First-principles data

Within DFT-HSE06, ordered Cs0.5Li0.5Hg2Bi (space group P3m1) is found to have a calculated bandgap energy of 0.0 eV. ordered In0.25Ga0.75P0.5Sb0.5 (space group Cmm2) (under uniaxial strain of +3% in the [100] direction) was studied in B3PW91, where its calculated bandgap energy equals 0.9 eV. Within HISS, C10H24Cu2N4O8 (space group P-1) (pressure: 2 GPa) (remark: not the ground state) is found to have a calculated bandgap energy of 4.4 eV. Within rev-vdW-DF2, C2H3AuClN (space group P21/m) (pressure: 1 GPa) is found to have a calculated bandgap energy of 3.1 eV. MnAu5 (space group Cmmm) was studied in DFT-PBEsol, where its calculated bandgap energy equals 0.0 eV. CaAl2Te4 (space group P-42m) was studied in SCAN0, where its calculated bandgap energy equals 2.8 eV. Within GW (G₀W₀@HSE06), MgGa2SnO6 (space group P-3m1) is found to have a calculated bandgap energy of 3.2 eV. Fe2Si (space group P-3m1) (+1% biaxial strain in the (0001) plane) was studied in DFT-HSE06, where its calculated bandgap energy equals 0.0 eV.